r²SCAN with semicore states predicts that an In atom (bonded to 5 O at 2.07 to 2.33 Å) in non-crystalline In-Ga oxide of metal composition In:Ga = 2:1 (defect-free, melt-quenched sample 8) (remark: such values missed their lab check, which had only other elements; a learned potential made the glass) has a ¹¹⁵In nuclear quadrupole coupling constant (C_Q) of 423 MHz.
DFT-r2SCAN gives an In atom (bonded to 5 O; 2.62 Å from the defect) (the lower in coupling of 2 such) at interstitial H (charge +1; as a hydroxyl; nearest metals In at 2.6 Å, In at 2.6 Å, In at 2.6 Å, Zn at 2.7 Å and Zn at 3.0 Å) in a-InGaZnO₄ model prepared by cooling at 3 K/ps (remark: such values missed their lab check, which had only other elements; a learned potential made the glass) a ¹¹⁵In nuclear quadrupole coupling constant (C_Q) of -216 MHz and an electric field gradient asymmetry parameter of 0.47.